First-principles data

r²SCAN predicts that interstitial H at the Σ5 (310)[001] symmetric tilt grain boundary in bcc Mo (GB coverage: 1 H/(0.31 nm²), loading: tension along the GB normal, T: 0 K, lateral lattice: fixed, bicrystal: 52 sites, min. width: 5.2 Å, GB spacing: 13 Å) has a mean lateral stress (at the highest normal stress, tension positive) of 14.5 GPa and a shear stress on the boundary plane (at the highest normal stress) of 0.5 GPa. r²SCAN predicts that B segregated interstitially to the Σ9 (114)[1-10] STGB in bcc W (GB coverage: 1 B/(0.21 nm²), loading: tension along the GB normal, T: 0 K, lateral lattice: fixed, bicrystal: 34 sites, min. width: 4.5 Å, GB spacing: 13 Å) has a mean lateral stress (at the highest normal stress, tension positive) of 26.6 GPa and a shear stress on the boundary plane (at the highest normal stress) of 0.0 GPa.